Crystal; System; Method; Wiberg bond order from Nb to Cl; Wiberg bond order from Nb to oxo; Wiberg bond order from Nb to hydroxide; Lowest Wiberg bond order from Nb to water; Highest Wiberg bond order from Nb to water
aqueous-phase [NbOCl₂(OH)(H₂O)₂]; distorted coordination octahedron, total spin 0; ωB97M-V/SMD//B3LYP-D4 with no outer waters; 0.68; 1.92; 1.00; 0.18; 0.29